First-principles data

dried a-SiO2 with strained, exposed Si atoms and 1.4 free OH groups per nm², surface O atom (bonded to Si, and to Ta of the adsorbate; 0.5 Å below the adsorbate-free surface's top heavy atom) beside reacted Ta(NMe2)5 (split into C8H24N4Ta (on O) and C2H6N (on Si)), coverage 0.69 × 10¹⁴ cm⁻²
functional: r2SCAN+rVV10
remark: one small patch, and a learned potential made the glass; the surface is metastable, as it has a lower form; other products may be lower
bonded O–Si distance: 1.59 Å
O–Ta bond length to the adsorbate: 2.04 Å